Task: estimate the r2SCAN+rVV10 result for a free-standing (100) film of 7 cation layers cut from antipolar orthorhombic (Pbca) HfO2 (indexed on a 10.0 × 5.2 × 5.0 Å cell, bare) (remark: not checked against measurements).
Answer: σ_surf along the 5.04 Å cell vector (tension-positive convention) 0.98 N/m, tension-positive surface stress at right angles to the cell's 5.04 Å side 1.55 N/m and shear surface stress abs(f_12) (axis 1 along the 5.04 Å lattice vector) 2.43 N/m